Computed values

With DD-RSH-CAM, we obtain for interstitial K (K_i) in 4H-carborundum a r_min(K–C), charge state q = +1 of 2.18 Å.